DFT results

When Mn3Ni12Cu (space group P4/mmm) is calculated with r2SCAN meta-GGA, the elastic stiffness C11 is 267 GPa, the elastic stiffness C12 is 160 GPa, the elastic stiffness C13 is 158 GPa, the elastic stiffness C33 is 270 GPa, the elastic stiffness C44 is 141 GPa and the elastic stiffness C66 is 142 GPa. When La2ScZn3Ga4 (space group P-4m2) is calculated with r2SCAN meta-GGA, the bulk modulus is 75 GPa. When Tl2CaUSe4 (space group P2/m) is calculated with r2SCAN+rVV10, the formation energy per atom is -1.35 eV/atom. We ran r2SCAN meta-GGA on K2Cr4O13 (space group Pc) and found that its elastic stiffness C46 is -1.4 GPa. We ran r2SCAN meta-GGA on VWIr2 (space group Cmmm) and found that its atomic volume is 14.3 Å³ per atom. We ran r2SCAN meta-GGA on Sr2Au6ZnAl (space group C2/m) and found that its unscreened free-electron (Drude) plasma energy is 4.22 eV, its minimum unscreened ħω_p over polarizations is 3.37 eV, its negative of the ratio of the real to the imaginary part of the permittivity at 633 nm is 0.65, its solar absorptance αs (opaque) is 33 %, its visible transmittance T_vis at a film thickness of 10 nm is 31 % and its width of the photon-energy range with hyperbolic dispersion is 0.00 eV. When K3TmOs2O9 (space group P-3m1) is calculated with r2SCAN meta-GGA, the absolute local spin moment on Os with SOC included and 4f moments omitted is 0.29 Bohr magnetons. When YHfRu2 (space group Fm-3m) is calculated with r2SCAN meta-GGA, the interband contribution to ε2 at 3 eV is 12 and the interband contribution to ε2 at 5 eV is 11. When C7H9FN2O2 (space group P-1) is calculated with r2SCAN+rVV10, the average atomic basin volume of carbon from Bader analysis is 7.7 Å3, the average atomic basin volume of hydrogen from Bader analysis is 6.1 Å3, the average atomic basin volume of oxygen from Bader analysis is 15.7 Å3, the average atomic basin volume of nitrogen from Bader analysis is 14.1 Å3 and the average atomic basin volume of fluorine from Bader analysis is 15.6 Å3. When BaCuRuO5 (space group C2/c) is calculated with r2SCAN+U, the partial DOS of Ba 5d states at EF per eV and Ba atom is 0.046, the partial DOS of Cu 3d states at EF per eV and Cu atom is 0.13, the partial DOS of Ru 4d states at EF per eV and Ru atom is 0.93 and the partial DOS of O 2p states at EF per eV and O atom is 0.26. We ran r2SCAN+U shifted to the HSE06 gap on SrAcCrO4 (space group I4mm) and found that its ordinary index no at 589 nm (E ⊥ c) is 2.09 and its refractive index along the c axis at 589 nm is 2.12. When Zr3Ir2PdZn3 (space group P-62m) is calculated with r2SCAN meta-GGA, the interband contribution to ε2 at 0.5 eV is 115, the interband contribution to ε2 at 0.75 eV is 54, the interband contribution to ε2 at 1 eV is 43, the interband contribution to ε2 at 1.25 eV is 23, the interband contribution to ε2 at 1.5 eV is 17 and the interband contribution to ε2 at 2 eV is 18.